Calculated properties

the reaction CO2* → CO* + O* on Mo(321) precovered with 9.0 CO per nm² (1.11 nm² cell) was studied in harmonic transition-state theory on optB88-vdW//rev-vdW-DF2 (remark: the same calculation in rev-vdW-DF2 missed its lab check on clean surfaces' barriers; the layer has a lower arrangement that the search missed; the barrier may be far too high, as the path may not begin at the reactant's lowest pose; the layer rearranges into a higher form than its reference, and a lower one may exist; the search may have missed a lower arrangement of the layer; any barrier to entering the layer is left out), where its base-10 logarithm of the reaction probability per incident gas molecule at 300 °C, if not blocked by the layer equals 0.0.
the reaction H2* → 2 H* on Ru(0001) precovered with 0.6 cymene per nm² (1.59 nm² cell, cymene: p-cymene) was studied in harmonic transition-state theory on optB88-vdW//rev-vdW-DF2 (remark: the same calculation in rev-vdW-DF2 missed its lab check on clean surfaces' barriers; any barrier to entering the layer is left out), where its base-10 logarithm of the reaction probability per incident gas molecule at 300 °C, if not blocked by the layer equals 0.0.